Calculated properties

diamond cubic silicon, point defect Pd<sub>Si</sub>, charge -1, spin 1/2, about C1 symmetry, nucleus: Pd with 4 Si at 2.31 to 2.36 Å, part of the defect and with the most spin | hybrid DFT (HSE06) (remark: not the lowest state that a search found; the ground state is unsure) | Voronoi atomic spin population ρ: 0.220 electrons | site-projected net spin of s character (PAW sphere): -0.001 electrons | local p-channel spin population (PAW-sphere projection): 0.033 electrons | d-projected spin magnetization within the atom's PAW sphere: 0.089 electrons